Simulation summary

[PBE+D3] columbite-type MgNb₂O₆: high-frequency relative permittivity = 4.89
[r²SCAN] (NH₄)₆Sb₄(SO₄)₃F₁₂ (space group P3), geometry optimized at the r²SCAN-D4 level: high-frequency relative permittivity = 2.55
[r²SCAN] LiH (space group Fm-3m): high-frequency relative permittivity = 3.86 [lab value: electronic permittivity 3.6 (NaCl type, infrared reflectivity oscillator fit)]
[r²SCAN] pyrite FeS₂: high-frequency relative permittivity = 15.1 [lab value: electronic permittivity 19.8 (298 K)]